First-principles data

Formula, Space group, Case, Method, Remark, Log10 of the diffusivity in m²/s (100 °C), Log10 of the diffusivity in m²/s (400 °C), Log10 of the diffusivity in m²/s (800 °C), Activation energy of diffusion (Arrhenius slope at 400 °C) [eV], Log10 of the diffusion prefactor D0 in m²/s (400 °C)
Ru, P63/mmc, "B migration by the interstitial mechanism, in the slowest direction, within the (001) plane", r2SCAN + harmonic transition-state theory, this method missed its lab check on diffusivities, -32.3, -20.3, -14.7, 1.99, -5.4
AuAl2 intermetallic, Fm-3m, diffusion of interstitial F, RPBE + harmonic transition-state theory on rescaled r2SCAN geometries and vibrations, not checked against measurements; the barrier differs much at the rougher settings that chose the path; in at least one functional the barrier is too small to resolve, -7.5, -7.3, -7.2, 0.03, -7.0
V, Im-3m, "diffusion of interstitial H, no tunneling", r2SCAN+rVV10 + harmonic transition-state theory on rescaled r2SCAN geometries and vibrations, "the same calculation in r2SCAN missed its lab check on activation energies; run without spin, though r2SCAN would give the crystal moments; rough, as the barrier is comparable to kT", -7.9, -7.4, -7.1, 0.09, -6.7
Cu, Fm-3m, diffusion of interstitial F, r2SCAN + harmonic transition-state theory, "not checked against measurements; most of the impurity would be trapped at vacancies, so a measured diffusivity would be lower", -9.6, -8.3, -7.8, 0.21, -6.8
rhodium silicide RhSi, Pnma, "diffusion of interstitial N, in the slowest direction, along [100]", r2SCAN+rVV10 + harmonic transition-state theory on rescaled r2SCAN geometries and vibrations, not checked against measurements, -28.9, -18.8, -14.0, 1.69, -6.1
RuO2, P42/mnm, "H migration by the interstitial mechanism, no tunneling, in the fastest direction, along [001]", RPBE + harmonic transition-state theory on rescaled r2SCAN geometries and vibrations, "not checked against measurements; run without spin, though r2SCAN would give the crystal moments", -16.2, -11.6, -9.5, 0.76, -5.9
RhAl intermetallic, Pm-3m, diffusion of interstitial Cl, r2SCAN+rVV10 + harmonic transition-state theory on rescaled r2SCAN geometries and vibrations, "not checked against measurements; the small cell strains the interstitial, raising its energy; the small cell strains the saddle, raising its energy; most of the impurity would be trapped at vacancies, so a measured diffusivity would be lower", -12.3, -9.9, -8.8, 0.40, -6.9
Co, Fm-3m, "diffusion of interstitial C, ferromagnetic", r2SCAN + harmonic transition-state theory on rescaled RPBE geometries and vibrations, the same calculation in RPBE missed its lab check on diffusivities; this functional tends to overestimate metals' moments, -27.8, -17.9, -13.3, 1.65, -5.5